* AsSbS3 (C2/m): LDA calculated widest gap in the density of states around EF 0.574 eV, calculated electronic gap between occupied and empty levels 0.574 eV [observed: AsSbS3 (amorphous): optical gap = 1.93 eV (film, 298 K, indirect allowed Tauc fit, as-prepared, optical transmission)]